Computed values

[DFT-PBEsol] Ag3AuSn2S4Te2 (P1, no. 1) (remark: doubtful: the cell and its end members may not have kept one structure): energy of mixing from Ag2SnS2Te and Au2SnS2Te in the Cmc21 structure = 4.069 meV/atom